With LAK + defect scattering theory, we obtain for the point defect Cᵢ in TiAl₂ (Cmmm) (with b the longer of the a and b axes) (remark: not checked against measurements) a residual resistivity in the dilute limit (averaged over directions) of 13.5 μΩ cm per at.%.
With RPBE on r2SCAN geometries, we obtain for an Zn atom inserted into amorphous Ti₄₂C₁₇N₄₁ (seeded in the largest open-volume sites and relaxed, site-averaged) (remark: not checked against measurements; a learned potential made the glass) a solution energy (against bulk Zn) of 0.78 eV.
With DD-r2SCAN, we obtain for the point defect Te(Si) in silicon (N↑ − N↓ equivalent to 0 μB at q = +2 and 1 μB at q = +1) (remark: such values missed their lab check) a relaxation energy (charge +2, from the geometry of charge +1) of 0.03 eV, a Huang Rhys factor (charge +2, from the geometry of charge +1) of 0.80, an effective phonon energy (charge +2, along the +2/+1 configuration coordinate) of 38 meV, a relaxation energy (charge +1, from the geometry of charge +2) of 0.03 eV, a Huang Rhys factor (charge +1, from the geometry of charge +2) of 0.80 and an effective phonon energy (charge +1, along the +2/+1 configuration coordinate) of 37 meV.
Calculations on the gas-phase reaction BiMe2(SiH3) → BiMe2 + SiH3 with a collision-limit estimate on r2SCAN-D4//PBE0-D3(BJ) (remark: not checked against measurements) yield a log10 of an upper bound on the high-pressure rate constant in s⁻¹ (200 °C) of -4.7, a log10 of an upper bound on the high-pressure rate constant in s⁻¹ (300 °C) of -0.8 and a log10 of an upper bound on the high-pressure rate constant in s⁻¹ (400 °C) of 1.9.
Calculations on a Ge dangling bond (backed by two Ge and one O) with added OH near the interface of Al2O3 on Ge(001) (0.8 Å into the germanium from its upper (001) interface with Al₂O₃ (interface 1)) with HSE06 hybrid DFT (remark: one site in one model; the site was built around H, so may be tight; a lower structure may be missing; the passivant also bonds to other atoms; not checked against measurements) yield a binding energy (positive if bound) relative to a free OH radical (charge 0 before and after) of 4.09 eV, a binding energy (positive if bound) relative to a free OH radical (Fermi level at the VBM of Ge) of 4.09 eV, a binding energy (positive if bound) relative to a free OH radical (Fermi level at mid-gap of Ge) of 3.86 eV and a binding energy (positive if bound) relative to a free OH radical (Fermi level at the CBM of Ge) of 3.52 eV.
Calculations on wurtzite GaN co-doped with Ca (8.33% of cation sites) and Si (8.33% of cation sites) ((0001) film, biaxial strain ε = -2%, one quasi-random cation arrangement in a Ga₄₀Ca₄Si₄N₄₈ cell) with DFT-LDA (remark: the same calculation in r2SCAN+rVV10 missed its lab check) yield an optical permittivity perpendicular to c of 5.57 and an optical permittivity along c of 5.89.
Calculations on CH3CH2CH2CH3 adsorbed on N/Ti-terminated TiN(100) with RPBE//rev-vdW-DF2 (remark: the same calculation in rev-vdW-DF2 missed its lab check) yield an adsorption energy (negative if bound) of 0.30 eV and a formation energy (against CH4(g) and H2(g)) of 2.69 eV.
Calculations on Ga,F-codoped polar orthorhombic ZrO₂ (Pca2₁) with Ga on 6.25% of cation sites and F on 3.12% of anion sites (no applied stress, one SQS realization with cell contents Zr₃₀Ga₂O₆₂F₂) with r2SCAN+rVV10 yield a volume per cation site of 33.84 Å³ and a mean polar displacement of the anions from their fluorite sites of 0.253 Å.